First-principles data

tetragonal NaZnSb (P4/nmm) by r2SCAN+rVV10 -> bulk modulus 36 GPa
tetragonal PrFeRu₃Si₄ (I4/mmm) by r²SCAN -> bulk modulus 166 GPa
tetragonal Pd₄HgZn₂Sn (P4/mmm) by r²SCAN -> bulk modulus 142 GPa
cubic Ti₃Zn (Pm-3m) by r²SCAN -> bulk modulus 116 GPa
TlAgTe2 (P4/nmm) by r2SCAN+rVV10 -> bulk modulus 35 GPa
BaOs4B4 (P42/n) by GGA-PBE -> bulk modulus 228 GPa
AlB2-type LuB₂ by r²SCAN -> bulk modulus 183 GPa
tistarite (Ti₂O₃) by GGA-PBE -> bulk modulus 212 GPa; vs experiment: bulk modulus 207.29 GPa (α-Al2O3 type, 300 K, adiabatic, Hill average of single-crystal constants, ultrasonic pulse)